Formula  Case  Theory  Remark  Result
one H2S molecule on free-standing monolayer h-BN with a triangular nine-atom hole (six B and three N) whose 9 rim atoms each carry one H  at the transition state for passing through  r2SCAN+rVV10  within the noise  8th highest normal-mode frequency of the guest in the harmonic, frozen-sheet approximation 95 cm⁻¹; imaginary frequency νi of the reaction-coordinate mode (fixed membrane) 41 cm⁻¹
one N2 molecule on free-standing graphene with a divacancy whose 4 rim atoms are replaced by O  at the transition state for passing through  r2SCAN+rVV10  -  frozen-sheet ν̃_harm of the highest guest mode 2447 cm⁻¹; ω_harm of the guest (2nd highest mode, fixed sheet) 416 cm⁻¹; 3rd highest harmonic normal-mode frequency of the guest with all host atoms frozen 395 cm⁻¹; 4th highest normal-mode frequency of the guest in the harmonic, frozen-sheet approximation 348 cm⁻¹; 5th highest normal-mode frequency of the guest in the harmonic, frozen-sheet approximation 275 cm⁻¹; imaginary frequency νi of the reaction-coordinate mode (fixed membrane) 168 cm⁻¹